Computed values

Li migration by the vacancy mechanism in TiSi2 [Cmcm] (on Si's site, paired with a vacancy of Si, axes a < c < b, rich limits set by the pure elements or spontaneous vacancies, ignoring other compounds) was studied in RPBE on r2SCAN geometries (remark: the same calculation in r2SCAN missed its lab check; diffusion in real samples may be far faster), where its Ea for diffusion, equilibrium cv, Ti-rich equals 0.90 eV and its Ea for diffusion, equilibrium cv, Si-rich equals 1.59 eV.